Compound, Symmetry, System, Functional, Remark, Result
amorphous InGaZnO4 quenched at 270 K/ps, -, metal with a share of the trapped electrons at an O vacancy holding one H (charge -1; with two electrons trapped on metals), r²SCAN, such values missed their lab check; a learned potential made the glass; most sites may ionize in a larger cell; most sites include a lasting rearrangement of the glass; most sites are probably less stable than at charge +1, size of the quadrupole coupling C_Q of ⁶⁷Zn (mean over 9 sites where that is Zn) 23.2 MHz; size of the quadrupole coupling C_Q of ⁶⁷Zn (lowest of 9 sites where that is Zn) 14.8 MHz; size of the quadrupole coupling C_Q of ⁶⁷Zn (highest of 9 sites where that is Zn) 43.3 MHz; scatter (1σ) of the size of the quadrupole coupling C_Q of ⁶⁷Zn (over 9 sites where that is Zn) 9.9 MHz
"4H-SiC(0001), with one OH on each top Si atom", -, "band of the O-H stretch of hydrogen-bonded OH bonded to Si (3 modes per cell) at the reacting site before the step O-H* + SiMe3(NMe2) → O-SiMe3* + HNMe2, 1.0 nm² cell", GGA-PBEsol, an idealized termination, mean length of the stretching bonds 0.986 Å
rutile TiO2 with 1 Nd_Ti and 1 H_i per 8-f.u. cell, -, "lowest-energy arrangement identified, zero stress, space group P1, ideal rutile cell setting with a ≤ b", PBEsol on r²SCAN+rVV10 geometries, this method missed its lab check; the rutile cell is partly reconstructed, optical permittivity along a 5.93; optical permittivity along b 5.89; optical permittivity along c 6.72
niobium mononitride, P-6m2, "migration of the hydrogen interstitial, tunneling neglected, along the fastest direction [001]", RPBE + harmonic transition-state theory on rescaled r²SCAN geometries and vibrations, not checked against measurements, log10 of the diffusivity in m²/s (100 °C) -22.3; log10 of the diffusivity in m²/s (400 °C) -14.7; log10 of the diffusivity in m²/s (800 °C) -11.1; activation energy of diffusion (Arrhenius slope at 400 °C) 1.27 eV; log10 of the diffusion prefactor D0 in m²/s (400 °C) -5.2
Mo((CH3)3CN)(N(CH3)2) adsorbed on Si-terminated Mo3Si(110), -, -, RPBE//rev-vdW-DF2, the same calculation in rev-vdW-DF2 missed its lab check, "formation energy (against Mo(s), CH4(g), NH3(g) and H2(g)) 5.93 eV"
"TiN (100), bare", -, "reaction SiMe3(NEt2) → SiMe3* + NEt2* (SiMe3(NEt2) = (diethylamino)trimethylsilane), surface cell area 1.16 nm², p = 10 Pa", transition-state theory on optB88-vdW//r²SCAN+rVV10, r2SCAN+rVV10 missed its lab check on sticking probabilities; with estimated vibrations, log10 of the rate constant of the reaction from the adsorbed state in s⁻¹ (250 °C) -1.4
the reaction RuCl* → Ru* + Cl* on Al-terminated RuAl(100), -, -, harmonic transition-state theory on r²SCAN+rVV10//rev-vdW-DF2, the same calculation in rev-vdW-DF2 missed its lab check on barriers, "log10 of the forward rate constant in s⁻¹ (200 °C) 5.9; log10 of the forward rate constant in s⁻¹ (300 °C) 7.0; log10 of the forward rate constant in s⁻¹ (400 °C) 7.8; log10 of the backward rate constant in s⁻¹ (300 °C, per site at unit coverages) 8.1"
Cu4 Si4 Y3, Immm, r2SCAN-optimized geometry with lattice parameters a < b < c, LAK, -, mean Fermi velocity 6.13 ×10⁵ m/s
amorphous HfO2 with 6.7 OH per 100 Å² of surface, -, "reaction MoCl5 → MoCl4* + Cl* at a full inhibitor layer of ethanol (bound by EtOH + OH* → C2H5O* + H2O; 5.9 per nm²), less one molecule per cell,, surface cell area 1.19 nm², p = 10 Pa", transition-state theory on HSE06-D3(BJ)//r²SCAN+rVV10, "not checked against measurements; in the adsorbed product the ligand only bridges to the surface; its electronic state is in doubt; one patch of a glass that a learned potential made; other bonds change too; the product can fall back, so it assumes a further step that takes 1 s; with estimated vibrations", "log10 of the net rate per site in s⁻¹, ignoring competing reactions (250 °C) -13.9; log10 of the net rate per site in s⁻¹, ignoring competing reactions (400 °C) -11.2; log10 of the net rate per site in s⁻¹, ignoring competing reactions (550 °C) -9.6"
clean Ru(0001) surface, -, "C atom (bonded to H and 2 C; one of 2 alike) of intact adsorbed Mo(C6H6)2, surface coverage 0.99 nm⁻²", RPBE ΔSCF on r²SCAN+rVV10 geometries, "its lab check passed, but had no case like this; partly dissociated, with a bond stretched by over 18%; at best metastable, as a reacted form is lower", "core-level C 1s binding energy (from the Fermi level, calibrated to one measured line) 284.28 eV"
"tetragonal SrTiO3(001) (clean, SrO-terminated)", -, "etch step COF2(g) → COF (on 1 O and 2 Sr) + F (on 3 Sr and 1 Ti) (COF2 breaking its C-F bond), in-plane supercell area: 1.21 nm2", r²SCAN+rVV10, not checked against measurements, reaction energy (from the separated reactants to the product) -4.07 eV
nitrogen-on-oxygen substitutional defect in amorphous indium-gallium-zinc oxide (In:Ga:Zn molar ratio of 1:3:2), -, "O site, host d(O–Ga) = 1.86, 1.87, 2.19 Å and d(O–In) = 2.30 Å, EF = E_CBM, μ = ½E(N2) and ½E(O2)", HISS, "a learned potential made the glass; not checked against measurements, and a related check on crystals missed; one site in one model; includes a lasting rearrangement of the glass", formation energy (charge +1) 6.42 eV
hafnium mononitride, Fm-3m, migration of the titanium interstitial, optB86b-vdW on r²SCAN geometries, not checked against measurements, migration barrier (in all three dimensions) 0.72 eV; solution energy at the highest saddle (against bulk Ti) 9.69 eV
molybdenum disilicide (112), I4/mmm, "outer planes as cut: Si/Mo/Si/Si at depths of 0.0/0.6/1.3/2.0 Å, axes: 3.2 × 3.2 × 7.9 Å", RPBE//rev-vdW-DF2, not checked against measurements, surface energy 2.2 J/m²
the gas-phase dissociation InCl(NH2)⁺ → InCl + NH2⁺, -, -, ωB97M-V//ωB97X-D3(BJ), not checked against measurements, dissociation energy at 0 K 4.64 eV
Ge–Ge bond scission by HF2⁻ in water for the germanium model cluster GeH(GeH3)2–GeH3, -, "3 additional explicit water molecules, 1 M etchant, direct pathway without adduct formation", ωB97M-V/SMD//B3LYP-D4, this method missed its lab check; ωB97M-V's barriers for Ge and SiGe are far above those from measured etch rates, "Gibbs energy barrier at 25 °C (largest rise from the reactants or any minimum reached first) 156.3 kJ/mol; log10 of the Eyring rate per bond in s⁻¹ (25 °C, 1 mol/L of etchant) -14.6; log10 of the second-order Eyring rate constant per bond in L mol⁻¹ s⁻¹ (25 °C, dilute limit) -14.6"
"polar orthorhombic (Pca2_1) Hf0.5Zr0.5O2, Y on 6.25% of cation sites, Sc on 6.25% of cation sites, compensating O vacancies on 3.12% of O sites", -, "unstressed, one Hf14Zr14Y2Sc2O62 SQS, uniform polarization inversion, SA-type oxygen displacement across the cation planes, Pbcm structure on the path", HSE06 on r²SCAN+rVV10 geometries, the polar phase is strongly distorted, computed band gap (at the transition state) 5.1 eV
electron-impact fragmentation of MoBr2(CO)2 gas into the anion MoBr2(CO)⁻ and the cation CO⁺, -, -, PBE0-D3(BJ)//ωB97X-D3(BJ), not checked against measurements, thermochemical threshold energy at 0 K 13.38 eV
c-Ge (Fd-3m) at a substitutional In doping level of 2.0×10²⁰ cm⁻³ (atomic fraction 0.463%), -, "periodically repeated neutral dopants, lattice constants fixed at the undoped r2SCAN values, no SOC, L-point conduction band edge", LAK on r²SCAN geometries, not checked against measurements, energy of the conduction valley at Γ relative to the band edge (undoped host) 0.032 eV; change on doping in the energy of the conduction valley at Γ relative to the band edge 0.001 eV; energy of the conduction valley at 0.81 of the way from Γ to X relative to the band edge (undoped host) 0.301 eV; change on doping in the energy of the conduction valley at 0.81 of the way from Γ to X relative to the band edge -0.006 eV
fifth transition state in the aqueous cleavage of the Si-N bond of SiF3-NHSiH3 (a cluster model of silicon nitride) by acetic acid, -, "3 further explicit waters, etchant at 1 mol/L, associative path; at this point: Si-N breaks", B3LYP-D4/C-PCM, -, Si-N distance (bond to the leaving group) 3.135 Å; magnitude of the imaginary frequency 66 cm-1
I elimination from cyclo[CH(SiI3)CHCHCHCH]* to give cyclo[CH(SiI2)CHCHCHCH]* + I* on the Si-terminated (011) face of PtSi (b < a < c), -, -, harmonic transition-state theory on optB88-vdW//rev-vdW-DF2, the same calculation in rev-vdW-DF2 missed its lab check on barriers, "log10 of the forward rate constant in s⁻¹ (200 °C) 6.6; log10 of the forward rate constant in s⁻¹ (300 °C) 7.7; log10 of the forward rate constant in s⁻¹ (400 °C) 8.5; log10 of the backward rate constant in s⁻¹ (300 °C, per site at unit coverages) -2.3; log10 of the reaction probability per collision from the gas (300 °C) 0.0"
phosphosilicate glass with one P to eight Si (modelled as Si32P4O74), -, "one H2 molecule, at one cell's lowest site, centred 2.94 Å from the nearest atom of the undisturbed glass, closest contact H to O 2.75 Å", PBE0-D3(BJ) on r²SCAN+rVV10 geometries, not checked against measurements; the glass is a bond-switching model, "solution energy (from the free gas, negative if bound) -0.15 eV"
amorphous InGaZnO_x (In/Ga/Zn molar ratio 1/1/4), -, "In atom (with a share of the trapped electrons; neighbours O at 2.10, 2.18, 2.23 and 2.26 Å; nearest metal In at 2.79 Å; 2.48 Å from the defect) at interstitial H (charge -1; as a hydroxyl; nearest metals In at 2.5 Å, Zn at 2.7 Å, Zn at 2.7 Å, Zn at 2.7 Å and Zn at 2.7 Å)", HSE06 ΔSCF on r²SCAN geometries, "not checked against measurements; a learned potential made the glass; metals trap two of the electrons, and in HSE06 such forms are almost never as stable as charge +1; includes a lasting rearrangement of the glass; without the cell's charged background, about 0.2 eV higher per unit of positive charge", core-level In 3d binding-energy shift (relative to its element's mean in the defect-free film) -0.35 eV
the gas-phase ion-pair formation e⁻ + CClI → CCl⁺ + I⁻ + e⁻, -, -, B2GP-PLYP-D3(BJ)//ωB97X-D3(BJ), not checked against measurements, thermochemical threshold energy at 0 K 7.86 eV
alpha-aluminum oxide, -, substitutional carbon on the oxygen site, DD-RSH-CAM, a further charge may be stable, highest stable charge 4 e; lowest stable charge -2 e
regular Si-Si bond near the nitrided SiO2/Si(001) interface, -, "1.2 Å into the Si from interface 1, total charge 0, reaction: Si-Si + HCl → Si-Cl + H-Si", r²SCAN+rVV10, one path at one site in one model; not checked against measurements, reaction energy (final less initial state) -0.04 eV
single gas-phase pair of neutral Sc and Y atoms, -, "lowest-energy state found, separate α and β spatial orbitals", scalar-relativistic CCSD(T), unlike r2SCAN's, net number of unpaired spins (0.8 Å apart) 0.00; net number of unpaired spins (1.6 Å apart) 0.00; net number of unpaired spins (2.2 Å apart) 0.00
SiO2 on Si3N4 (model 2), -, N atom (bonded to 3 Si at 1.74 to 1.79 Å; 2.7 Å into the amorphous Si3N4 from the interface) in a stack, PBEsol ΔSCF on HSE06 geometries, atoms' shifts narrowly missed their lab check; one small model of the interface, core-level N 1s binding-energy shift (relative to the mean line inside the amorphous Si3N4) 0.20 eV; initial-state part of the N 1s shift (relative to the mean line inside the amorphous Si3N4) 0.18 eV; final-state (screening) part of the N 1s shift (relative to the mean line inside the amorphous Si3N4) 0.02 eV
wurtzite-type GaN with zinc substituted on 12.5% and titanium on 12.5% of the cation sites, -, "no applied stress, one SQS realization with cell contents Ga36Zn6Ti6N48", r²SCAN+rVV10, -, effective coordination number of Ga 3.9; mean bond length of Ga 1.944 Å; effective coordination number of Ti 3.9; mean bond length of Ti 1.926 Å; effective coordination number of Zn 3.9; mean bond length of Zn 2.020 Å
gaseous IrF⁻, -, "quartet, anion of: iridium monofluoride", PBE0-D3(BJ)//ωB97X-D3(BJ), -, electronic energy of the doublet relative to the quartet 0.30 eV
I⁺ fragment ion production via e⁻ + AuI2 → AuI + I⁺ + 2e⁻ in the gas phase, -, -, ωB97M-V//ωB97X-D3(BJ), not checked against measurements, thermochemical threshold energy at 0 K 11.94 eV
gas-phase dissociative electron attachment e⁻ + ZnMe(SiCl3) → ZnMe⁻ + SiCl3, -, -, B2GP-PLYP-D3(BJ)//ωB97X-D3(BJ), not checked against measurements, thermochemical threshold energy at 0 K 2.31 eV